Computed values

OFR2 run on Ag4CaSr (Cm, No. 8) (remark: doubtful: it includes the strain energy of another functional's geometry) finished: E_mix (ref. CaAg2 and SrAg2, both Imma) = 6.665 meV per atom